First-principles data

Compound, Symmetry, System, Functional, Density of states N(E) averaged over approximately EF ± 0.2 eV [states/eV per atom]
Y3ScAl4, P4/mmm, "(110) surface, 4.9 Å film", HSEsol, 0.559